## CO* on rutile TiO2(110) fluorinated with 5.2 on-top and 5.2 bridging F per nm², coverage 0.87 per nm², intact
rev-vdW-DF2//r²SCAN+rVV10 results
remark: not checked against measurements; depends on the slab's thickness; the surface is metastable, as it has a lower form
ΔE_ads (negative means binding): -0.11 eV

## asymmetric 27.8° grain boundary (2 -8 7)/(-10 4 1) (Σ13) in CsCl-type NiAl
LAK + Landauer transport results
remark: the same calculation in r2SCAN missed its lab check on pure metals' clean boundaries; a form of nearly equal energy has another resistance
resistance-area product: 0.717 fΩ m²
⟨R⟩ for electrons impinging from the (2 -8 7) grain: 43.2 %
⟨R⟩ for electrons impinging from the (-10 4 1) grain: 41.3 %
Landauer conductance divided by cross-sectional area: 0.5895 ×10¹⁵ S/m²

## clean CoSi2(111) surface with Si–Co–Si trilayer termination, Cl atom (bonded to Si and Co of the surface) of reacted HfCl4 (split into Cl3Hf (on Co and Si) and Cl (on Co and Si)), coverage 0.91 per nm²
PBEsol ΔSCF on r²SCAN+rVV10 geometries results
remark: its lab check passed, but had no case like this; other products may be lower
Cl 2p3/2 binding energy (referenced to the Fermi level, calibrated to one measured line): 198.92 eV

## amorphous Ga2O3, O atom (bonded to 3 Ga; 2.55 Å from the defect) (the lower in coupling of 2 such) at an O vacancy holding one H (charge -1; as H on metal; the missing O was bonded to 3 Ga; nearest metals Ga at 1.6 Å, Ga at 1.9 Å, Ga at 2.4 Å, Ga at 3.2 Å and Ga at 3.5 Å)
HSE06 on r²SCAN geometries results
remark: such values missed their lab check; a learned potential made the glass; metals trap two of the electrons, and in HSE06 such forms are almost never as stable as charge +1
¹⁷O quadrupolar coupling constant C_Q: 6.09 MHz